Computed values

[HSE] an O vacancy with added 2 H near the interface of orthorhombic Hf0.5Zr0.5O2(100) on amorphous SiO2, 5.9 Å into the orthorhombic Hf0.5Zr0.5O2 from interface 1 (remark: one site in one model; a broken-symmetry spin state; not checked against measurements): binding energy (positive if bound) relative to 2 free H atoms (charge -2 before and after) = 5.71 eV
[r2SCAN+rVV10] (001) face of silicon (2×1 structure, rest of the surface covered with H), band of the symmetric Ge-H stretch of GeH3 bonded to Si (one mode per cell) at the reacting site after the step Ge2H6(g) → GeH3* + GeH3* (at the two atoms of one dimer (bare Si and bare Sn)), cell covering 2.4 square nanometres (remark: the product may have lower forms): harmonic wavenumber = 2113 cm-1, anharmonic wavenumber (Morse estimate) = 2035 cm-1, harmonic wavenumber with D in place of H = 1497 cm-1
[r2SCAN+rVV10] F-doped silicon oxide (SiOF) with 7 at.% F (amorphous Si₃₆F₈O₆₈ model), reaction Si-O + HBr → Si-Br + H-O of one molecule with one Si-O bond, at the transition state of one 1.63-Å bond, selected as giving a low product energy, whose attacked Si carries 4 O and whose leaving O carries 2 Si set at 128° to the bond (remark: the glass is a bond-switching model; the highest of 2 saddles): imaginary wavenumber with the rest of the glass held still = 383 cm-1, distance from the attacked Si to the leaving O = 1.75 Å, distance from the attacked Si to the molecule's Br = 3.21 Å, distance from the molecule's Br to the transferred H = 2.76 Å, distance from the leaving O to the transferred H = 1.00 Å
[a mean-field microkinetic model on r2SCAN+rVV10//rev-vdW-DF2 (worse than guessing on published processes)] thermal ALD of CuAl2 on Al/Cu-terminated θ-CuAl2(101) from [Cu(Me-amd)]2, then Al(C2H5)3, doses: 10 Pa for 2 s then 100 Pa for 10 s, with 5 s purges, Me-amd: N,N'-dimethylacetamidinate (remark: this model missed its lab check; growth from the precursor alone may be false; the precursor already loosens a ligand as it lands; the model has no sink for the precursor's carbon, so any that stays limits growth; saturation is unsure, as dense layers rebuild the surface; no growth of CuAl2, with solid C favoured; that may be false, as this functional puts deposition too far uphill; the co-reactant alone keeps depositing its own metal): net Al growth per cycle (300 °C) = 0.00 atoms/nm², net Cu growth per cycle (300 °C) = 0.00 atoms/nm²
[rev-vdW-DF2] CHNH(ads) → CH(ads) + NH(ads) on η2-phase CuAl(001), Al/Cu-terminated, Miller indices referred to axes b < c < a (remark: this method missed its lab check): activation barrier from the adsorbed reactant = 1.59 eV
[HSE] Si2N2O (Cmc21), Cu on Si's site, net spin 1 μB at charge -2 and 0 μB at charge -3 (remark: such energies were too low in their lab check): vertical emission energy if radiative (electron capture at charge -2) = 0.26 eV, vertical photoionization energy (electron release from charge -3) = 1.88 eV, vertical emission energy if radiative (hole capture at charge -3) = 4.71 eV, vertical photoionization energy (hole release from charge -2) = 6.34 eV
[DD-r2SCAN] GaAs (gallium arsenide), complex of a Ga monovacancy and a substitutional S impurity at the As site, total magnetization (μB): 1 for q = -1, 0 for q = -2 (remark: such values missed their lab check): emission width at 0 K (electron capture at charge -1) = 0.12 eV, emission width at 0 K (hole capture at charge -2) = 0.09 eV
[PBEsol on HSE06 geometries] A-type lanthanum oxide, complex of an O monovacancy and a substitutional Ge impurity at the La site, charge 0, spin 1/2, on the O site with 4 La at a mean 2.39 Å, about Cs symmetry, nucleus: Ge with 2 O at 1.91 Å, part of the defect and with the most spin (remark: this charge is never the stable one): quadrupole coupling eQVzz/h of ⁷³Ge = -21.0 MHz, net spin on the atom (in its Voronoi cell) = 0.469 electrons
[r²SCAN] TaN (tantalum nitride) (P-6m2, No. 187), substitutional Re impurity at the Ta site (remark: not checked against measurements): solution energy (against bulk Re and bulk Ta) = 3.46 eV
[HSE] m-hafnium oxide, complex of a substitutional Y impurity at the Hf site and a substitutional Sn impurity at the Hf site, charge +1, spin 1, about C1 symmetry, nucleus: O with 1 Sn at 2.01 Å, 1 Hf at 2.10 Å, 1 O at 2.25 Å and 1 Y at 2.38 Å, 3.02 Å from the atom with the most spin: principal ¹⁷O hyperfine value (smallest in size) = 6.00 MHz, principal ¹⁷O hyperfine value (middle in size) = 7.70 MHz, principal ¹⁷O hyperfine value (largest in size) = -76.0 MHz, core-polarization part of the isotropic ¹⁷O hyperfine coupling = 24.4 MHz
[a mean-field microkinetic model on r2SCAN+rVV10//rev-vdW-DF2 (worse than guessing on published processes)] thermal atomic layer deposition of iridium on Ir(100) from iridium acetylacetonate (Ir(acac)3) and H₂, doses: 10 Pa for 2 s then 100 Pa for 10 s, with 5 s purges, acac: acetylacetonate (remark: this model missed its lab check; the model has no sink for the precursor's carbon, so any that stays limits growth; no sign that the precursor is stable; saturation is unsure, as dense layers rebuild the surface): highest temperature of the ALD window (scanned from 50 to 400 °C) = 400 °C
[RPBE + transition-state theory with a kT/h prefactor] an N dangling bond (backed by two Si and one Ga) near the interface of Si3N4 on the polar faces of Al0.25Ga0.75N, 1.5 Å into the amorphous Si3N4 from interface 1, the metal face, (0001), of Al0.25Ga0.75N against Si3N4, total charge 0, reaction: N-H + H′2 → N-H′ + HH′ (remark: one path at one site in one model; not checked against measurements): log10 of the zero-point-corrected forward rate per second (at 125 °C) = -4.1, log10 of the zero-point-corrected forward rate per second (at 400 °C) = 3.1, log10 of the zero-point-corrected reverse rate per second (at 125 °C) = -4.1, log10 of the zero-point-corrected reverse rate per second (at 400 °C) = 3.1
[r²SCAN] ZnO (zinc oxide), complex of an O monovacancy and a substitutional Na impurity at the Zn site, total magnetization (μB): 0 for q = +1, 1 for q = 0 (remark: one charge is never the lowest (negative U); one charge would lose its carrier to a band; from an extrapolated curve; such values missed their lab check): relaxation energy (charge 0, from the geometry of charge +1) = 0.81 eV, Huang Rhys factor (charge 0, from the geometry of charge +1) = 50
[r2SCAN+rVV10] OH-covered β-Ga₂O₃(010) (terminal hydroxyl density 5.8 nm⁻², bridging hydroxyl density 5.8 nm⁻²), Si atom (in C3H9Si; bonded to 3 C, and to O of the surface) of reacted SiMe3Cl (split into C3H9Si (on O) and Cl (on Ga)), areal coverage of 0.73 per square nanometer (remark: other products may be lower): bond length Si-C = 1.85 Å, bond length Si-O (to the surface) = 1.72 Å, height above the adsorbate-free surface's top heavy atom = 1.4 Å
[DD-r2SCAN] cubic BAs (F-43m), Cu on B's site, net spin 2 μB at charge 0 and 1 μB at charge -1 (remark: the spin is unsure; such values missed their lab check): relaxation energy (charge 0, from the geometry of charge -1) = 0.08 eV, Huang Rhys factor (charge 0, from the geometry of charge -1) = 3.7, effective phonon energy (charge 0, along the 0/-1 configuration coordinate) = 23 meV, relaxation energy (charge -1, from the geometry of charge 0) = 0.09 eV, Huang Rhys factor (charge -1, from the geometry of charge 0) = 4.0, effective phonon energy (charge -1, along the 0/-1 configuration coordinate) = 24 meV
[RPBE//rev-vdW-DF2] reaction SiH2I2* → SiHI2* + H* on Si-terminated MnP-type RhSi(011) (axes b < a < c) precovered with 4.4 PF3 per nm², 1.58 nm² of surface per periodic cell: reverse activation barrier from the separately adsorbed products = 0.93 eV, energy of the transition state relative to the gas-phase reactant = 2.37 eV
[PBE0-D3(BJ) on r2SCAN+rVV10 geometries] Si₄₄O₆₆ model of amorphous SiOₓ with x = 1.5, reaction Si-O + H2 → Si-H + H-O of one molecule with one Si-O bond, single site selected for low E_TS, d(Si–O) = 1.66 Å, θ(Si–O–Si) = 121°, attacked Si bonded to 3 O + 1 Si, leaving O to 2 Si (remark: the same calculation in r2SCAN+rVV10 missed its lab check on reaction energies; the glass is a bond-switching model): reaction energy (from the free gas and the empty glass, negative if favourable) = 1.09 eV
[r2SCAN on r2SCAN+rVV10 geometries] uncovered (110) face of molybdenum, C atom (bonded to 3 C and Ru; one of 2 alike) of intact adsorbed (2,4-dimethylpentadienyl)(ethylcyclopentadienyl)ruthenium, areal coverage of 0.89 per square nanometer (remark: partly dissociated, with a bond stretched by over 18%): Bader charge of C (ground state) = -0.03 e, Bader charge of C (with the core hole, counting its charge) = -1.20 e, adsorbate's gain of Bader electrons with the core hole (which overstates the charge transfer) = 0.79, range of the initial-state C 1s shifts over the like atoms (highest less lowest) = 0.12 eV
[optB88-vdW//rev-vdW-DF2] NiI adsorbed on Al-terminated Ni2Al3(10-11) (remark: the same calculation in rev-vdW-DF2 missed its lab check): formation energy (against Ni(s), HI(g) and H2(g)) = -2.66 eV
[r2SCAN+rVV10] one Pd atom on free-standing monolayer 1T-ZrS2 with two S vacancies, one in each face and as close as they can be, at its deepest site: distance from the sheet's mid-plane = 1.17 Å, Bader charge of Pd = -0.78 e, shortest Pd-S distance = 2.47 Å, shortest Pd-Zr distance = 2.60 Å
[r2SCAN+rVV10] Pb single atom on a free-standing 1H-MoS₂ monolayer with a single O-for-S substitution in the top S layer, at the top of the penetration barrier: height above the sheet's mid-plane = -0.06 Å, Bader charge of Pb = 0.85 e, Hirshfeld moment of Pb = 0.00 μB, net spin moment = 0.0 μB, shortest Pb-O distance = 2.09 Å, shortest Pb-S distance = 2.44 Å
[rev-vdW-DF2] the reaction Zr(C2H4)F3* → ZrF3* + C2H4* on Al-terminated D023-ZrAl3(110) (remark: this method missed its lab check; the saddle has no imaginary mode on a rigid slab): activation barrier from the adsorbed reactant = 1.16 eV
[r²SCAN] amorphous InGaZnO_x (In/Ga/Zn molar ratio 2/1/1), O atom (bonded to 2 Ga and 1 Zn; 2.98 Å from the defect) at two interstitial H from a split H2 (charge 0; as one H on metal and a hydroxyl; the metals nearest to either H are In at 1.7 Å, Zn at 2.5 Å, Ga at 2.6 Å, In at 2.6 Å and Ga at 3.0 Å) (remark: not checked against measurements; a learned potential made the glass; the structure isn't a minimum in HSE06; with the core hole its sign may differ): initial-state O 1s binding-energy shift (relative to its element's mean in the defect-free film) = 0.32 eV, initial-state O 1s binding-energy shift (relative to the same atom without the defect) = -0.05 eV
[r2SCAN+rVV10//rev-vdW-DF2] reaction AlH(CH₃)₂* → AlH(CH₃)* + CH₃* on Al-terminated Al₃Ti(110) precovered with 3.6 N(CH₃)₂ per nm², 1.4 nm² of surface per periodic cell (remark: the same calculation in rev-vdW-DF2 missed its lab check on clean surfaces' barriers; the saddle has no imaginary mode on a rigid slab; the layer rearranges into a higher form than its reference, and a lower one may exist; any barrier to entering the layer is left out; the top lies below the separated reactants or products): energy of the transition state relative to the gas-phase reactant = -1.29 eV
[harmonic transition-state theory on RPBE//rev-vdW-DF2] surface reaction HCl(a) → Cl(a) + H(a) over Si-terminated NbSi₂(10-12) precovered by Cl at 9.1 per nm², 1.53 nm² of surface per periodic cell (remark: the surface itself rearranges; the layer rearranges into a higher form than its reference, and a lower one may exist; the layer rearranges into a lower form than its reference; the layer has a lower arrangement that the search missed; counts from the reactant's rearranged layer; the search may have missed a lower arrangement of the layer; may include a further rebuilding of the surface): log10 of the backward rate constant in s⁻¹ (300 °C, per site at unit coverages) = -7.1
[rev-vdW-DF2] AlH3(N(CH3)3) adsorbed on Ru(0001) precovered with 3.1 Me-amd per nm², 1.59 nm² cell, Me-amd: N,N'-dimethylacetamidinate (remark: this method missed its lab check on clean surfaces): adsorption energy (negative if bound) = -2.24 eV
[r2SCAN on r2SCAN+rVV10 geometries] hydroxyl-covered monoclinic ZrO₂(-111) with a bridging OH density of 4.5 × 10¹⁴ cm⁻², N atom (in C4H12HfN2; bonded to 2 C and Hf, and to Zr of the surface) of the adsorbed product of the step O-H* + O-Hf(NMe2)3* → (O)2Hf(NMe2)2* + HNMe2 (earlier: Hf(NMe2)4 binds at O-H and loses NMe2 as HNMe2), areal coverage of 0.75 per square nanometer (remark: the product may have lower forms): Bader charge of N (ground state) = -1.29 e, Bader charge of N (with the core hole, counting its charge) = -1.21 e, adsorbate's gain of Bader electrons with the core hole (which overstates the charge transfer) = 0.26
[r2SCAN+rVV10] adsorbate-free α-quartz SiO₂(0001) slab capped by siloxane linkages, reaction WF6 → WF5* + F* (dissociative adsorption), calculated in a cell of 1.44 square nanometers: zero-point correction to the activation barrier (from the adsorbed state) = -0.01 eV, zero-point correction to the transition-state energy (relative to the separated reactants) = 0.00 eV, zero-point correction to the adsorption energy before reaction = 0.01 eV
[r2SCAN on r2SCAN+rVV10 geometries] a free-standing (001) film of 6 cation layers cut from monoclinic (P21/c) ZrO2, 2×1 cell, bare, doped with 1 Ce for Zr per 54 Å² cell, dopants in the second cation layer (remark: not checked against measurements): solution energy (taking up fluorite CeO2 and giving off monoclinic ZrO2) = 0.203 eV per Ce, change on doping in the vacuum-level step (face near the dopants minus far face) = 0.08 eV
[rev-vdW-DF2 + harmonic transition-state theory] inward diffusion of H at the Mo/Si-terminated tetragonal MoSi₂(110) surface, 9.3 H atoms per nm² adsorbed (5 per cell), weakest-bound atom only, from the most stable surface site to the most stable site no deeper than 2.15 Å, remaining H left on the surface, over-the-barrier only (remark: not checked against measurements; metastable, as a structure with two adatoms bonded lies lower): log10 of the rate constant in s⁻¹ (200 °C) = -0.7, log10 of the rate constant in s⁻¹ (300 °C) = 1.7, log10 of the rate constant in s⁻¹ (400 °C) = 3.4
[r2SCAN+rVV10 on rev-vdW-DF2 geometries] clean Ni(111) single-crystal surface, ordered monolayer of the phosphonic acid C2H7O3P (R-PO(OH)2 → RPO3H* + ½ H2, R = ethyl), packing density 4.81 molecules/nm², 1 per supercell (remark: this kind of calculation missed its lab check; such changes were mostly too negative): change in work function on coating = -1.19 eV
[r2SCAN with HSE06 band edges] Zn₂SnO₄ (zinc orthostannate) (P4₁22, No. 91), substitutional Na impurity at the Zn site, Wyckoff 4a site with 6 O neighbours, mean distance 2.12 Å, under the most favourable growth conditions, Δμ_Na = -2.42 eV and Δμ_Zn = -2.18 eV relative to the elemental phases (remark: not checked against measurements): formation energy with Fermi level at valence band top (charge +1) = 2.24 eV, formation energy with Fermi level at valence band top (charge -1) = 3.01 eV, formation energy with Fermi level in mid gap = 1.37 eV